Ba2Al [C2/m], (010) surface, 6.8 Å film
functional: r2SCAN meta-GGA
surface energy per unit area: 0.38 J m-2